Simulation summary

formula; symmetry; case; theory; result
trigonal GaAl3AsSb3; P3m1, #156; +2% (10-10) biaxial strain, out-of-plane dimension fixed; r2SCAN-L; calculated band gap 0.00 eV
orthorhombic Ba2MgBi2; Cmc2_1, #36; -; r2SCAN; "lattice constant a 5.006 Å; lattice constant b 18.73 Å; lattice constant c 8.635 Å; density 5.881 g/cm³; mean distance to the nearest neighbour 3.197 Å; shortest distance from Mg to its first shell of neighbours 2.959 Å"
chalcopyrite MgSiP2; I-42d; -1.5% uniaxial strain along [110]; MS-B86bl; hole mass (harmonic mean over directions) 0.398 m_e
tetragonal Ti2VPtN; P4/mmm, #123; -; SCAN; density of states within about 0.2 eV of the Fermi level 0.554 states/eV per atom